[HSE06 hybrid DFT] AlGa3O6 (Pc, No. 7): ΔH_mix relative to Ga2O3 (Pbcn) and Al2O3 (Pbcn) = 3.175 meV/atom